Simulation summary

NbWMo2 (Pm, monoclinic), ε_biax = +1% in the (001) plane by PBEsol → maximum distance from Mo to its first-shell neighbors 2.779 Å, perpendicular strain ε⊥ along the (001) normal -0.931 %
AuNi2 (I4/mmm, tetragonal), moments aligned ferromagnetically by PBE → average volume per atom 13 Å3/atom
Li2Sn2C3 (R3m), +1.6% biaxial strain in the (0001) plane by PET-OMAD-S (machine-learned potential) → average volume per atom 14 Å3/atom
ZrSnS4, free-standing 2D crystal by r2SCAN → conduction band minimum below the vacuum level 6.3 eV